{"compound": "γ-Ni₃₁Si₁₂", "system": "(10-11) facet, non-spin-polarized", "method": "r²SCAN", "specific surface energy [J/m²]": 2.29}